{"formula": "Fm-3m Pt(110) on R-3c LaCuO3(11-20), fit 2", "xc": "r2SCAN+rVV10", "ideal work of separation (W_sep) [J/m²]": 2.44, "shortest nearest-neighbour distance across the interface [Å]": 1.96, "work function of Pt minus that of LaCuO₃ [eV]": -0.515}
{"formula": "Cmcm CsCuO(100) on Fm-3m SrO(100)", "xc": "r2SCAN+rVV10", "ideal work of separation (W_sep) [J/m²]": 0.491, "shortest nearest-neighbour distance across the interface [Å]": 2.76, "interface dipole [eV]": -0.596}
{"formula": "tetragonal BaTiO₃(110)/Mg₂Si(111) interface, lattice match 2", "xc": "r2SCAN+rVV10", "ideal work of separation (W_sep) [J/m²]": 0.976, "shortest nearest-neighbour distance across the interface [Å]": 1.94, "interface dipole [eV]": 0.329}
{"formula": "P-31m Ta2N(0001) on P-3m1 PtTe2(0001)", "xc": "r2SCAN+rVV10", "ideal work of separation (W_sep) [J/m²]": 2.29, "shortest nearest-neighbour distance across the interface [Å]": 2.70, "work function of Ta₂N minus that of PtTe₂ [eV]": 0.401}
{"formula": "NiSi₂(111)/Zr₃AlN(001) interface", "xc": "r2SCAN+rVV10", "ideal work of separation (W_sep) [J/m²]": 2.88, "shortest nearest-neighbour distance across the interface [Å]": 2.43, "work function of NiSi₂ minus that of Zr₃AlN [eV]": 0.825}
{"formula": "LaN(100)/BaO(100) interface", "xc": "r2SCAN+rVV10", "ideal work of separation (W_sep) [J/m²]": 1.37, "shortest nearest-neighbour distance across the interface [Å]": 2.57, "interface dipole [eV]": 1.19}
{"formula": "Bi₂Te₃(0001)/SmSI(0001) interface", "xc": "r2SCAN+rVV10", "ideal work of separation (W_sep) [J/m²]": 0.226, "shortest nearest-neighbour distance across the interface [Å]": 4.11, "interface dipole [eV]": 0.213}
{"formula": "Ag(100)/CrB(010) interface", "xc": "r2SCAN+rVV10", "ideal work of separation (W_sep) [J/m²]": 3.41, "shortest nearest-neighbour distance across the interface [Å]": 2.50, "work function of Ag minus that of CrB [eV]": 0.0399}